DFT results

| compound | symmetry | functional | result |
|---|---|---|---|
| Mg₆CuAg | #139 | r2SCAN meta-GGA | nearest-neighbour Mg–Ag distance 2.78 Å; nearest-neighbour Mg–Cu distance 2.78 Å; closest Mg–Mg contact distance 3.07 Å |
| K₂Br₃F₆ | #15 | r2SCAN meta-GGA | nearest-neighbour Br–F distance 1.93 Å; nearest-neighbour K–F distance 2.62 Å |